Calculated properties

r2SCAN ΔSCF on r2SCAN+rVV10 geometries gives a C atom (in C2H8AlHfO3; bonded to 3 H and Al; one of 2 alike) of the adsorbed product of the step Hf-O-H* + AlMe3 → Hf-O-AlMe2* + CH4 (earlier: HfCl4 binds at O-H and loses Cl as HCl, then H2O replaces the grafted group's Cl with OH, releasing HCl (three times)) on silanol-terminated SiO2 (α-cristobalite, (101) face) with 4.9 single ≡Si–OH sites per nm² (coverage 0.61 per nm²) (remark: not checked against measurements; the product may have lower forms) a C 1s CLS (reference: C bonded to 3 H and Al in TMAl gas) of -0.45 eV, a ΔBE_initial(C 1s) vs. C bonded to 3 H and Al in AlMe3(g) of 0.04 eV and a final-state (screening) part of the C 1s shift (relative to C bonded to 3 H and Al in gaseous AlMe3) of -0.49 eV.